InPd3Ti (C2/c)
functional: r2SCAN meta-GGA
elastic constant C46: -24.1 GPa

Fe2LaSrO6 (P21/m)
functional: r2SCAN+U
largest on-site spin moment (sphere-integrated): 3.74 Bohr magnetons
total energy of the lowest non-AM ordering minus that of the lowest AM ordering: -20 meV per magnetic atom

AlAu3Sr2 (Pmm2)
functional: r2SCAN meta-GGA
colour parameter L*: 75
CIELAB red-green coordinate a*: 5
CIELAB b* (+ yellow, − blue): -2
C*ab: 5

ZnPd4La2Si3 (P-4m2)
functional: r2SCAN meta-GGA
size of the Zn NMR quadrupolar coupling CQ: 11.9 MHz
max. NQR freq. (Zn): 3.56 MHz

La2Al3Ge (R-3m)
functional: r2SCAN meta-GGA
reflectance (λ = 450 nm): 59 %
reflectance (λ = 550 nm): 59 %
reflectance (λ = 633 nm): 59 %
reflectance (λ = 650 nm): 60 %

Ir2CrTa (I4/mmm)
functional: r2SCAN meta-GGA
volume-normalized absorption cross section of a small nanosphere in water (400–700 nm): 8.7 μm²/μm³
volume-normalized absorption cross section of a small nanosphere in water (700–1350 nm): 3.8 μm²/μm³

Pd14CuSb (Amm2)
functional: r2SCAN meta-GGA
density of states at the Fermi level with spin-orbit coupling: 1.20 per eV per atom

Pt3RuSc4 (I4/mmm)
functional: r2SCAN meta-GGA
average QTAIM atomic volume of Sc: 10.0 Å³
average QTAIM atomic volume of Ru: 22.4 Å³
average QTAIM atomic volume of Pt: 25.3 Å³

AgCe2O2S2 (P-3m1)
functional: r2SCAN meta-GGA
principal component of the electric field gradient at the sulfur site: 5.94 ×10²¹ V/m²
S quadrupolar asymmetry parameter ηQ: 0.00
size of the S NMR quadrupolar coupling CQ: 9.96 MHz
max. NQR freq. (S): 4.98 MHz

Ti3Sr2O8 (C2/m)
functional: r2SCAN shifted to the HSE06 gap
RI at 589 nm (along a): 2.00
nb(589 nm): 2.13
refractive index at 589 nm normal to the ab plane: 2.14

Ru2CaGeAs (I4mm)
functional: r2SCAN meta-GGA
ρλ along the worst axis: 18.7 ×10⁻¹⁶ Ω m²

YbPtC2O6 (P-1)
functional: r2SCAN meta-GGA
plasma frequency ωp: 0.67 eV
RMS Fermi velocity: 0.67 ×10⁵ m/s
resistivity–mean free path product (ρλ): 87.4 ×10⁻¹⁶ Ω m²
minimum unscreened plasma frequency: 0.24 eV
maximum plasma frequency: 0.99 eV
ρλ product along the best axis: 41.7 ×10⁻¹⁶ Ω m²